With GGA-PBEsol, we obtain for neutral V<sub>In</sub> in Zr<sub>2</sub>AgIn (#139) (32-atom supercell, referenced to the pure elements) a defect formation enthalpy ΔH<sub>f</sub> of 2.8 eV. With mBEEF, we obtain for Nb<sub>4</sub>W<sub>3</sub>Mo<sub>2</sub> (#164) a theoretical band gap of 0.0 eV.